- one Sb atom filling a single Sc vacancy in the top atomic layer of the Sc-terminated (010) facet of ScSi, b > a > c, Sb off-site after relaxation: rev-vdW-DF2 (remark: metastable, as the impurity lies lower away from the site) height of Sb above the clean surface's top atoms 1.21 Å, displacement of Sb from the lattice site 1.75 Å, distance from Sb to the nearest Si 2.67 Å, distance from Sb to the nearest Sc 2.84 Å, Bader charge of Sb -0.31 e, largest displacement of a host atom 0.19 Å
- Ru(10$\bar{1}$1) slab with a single Sb-for-Ru substitution at 4.4 Å depth: rev-vdW-DF2 height of Sb above the clean surface's top atoms -4.34 Å, displacement of Sb from the lattice site 0.04 Å, distance from Sb to the nearest Ru 2.70 Å, Bader charge of Sb 0.48 e, largest displacement of a host atom 0.13 Å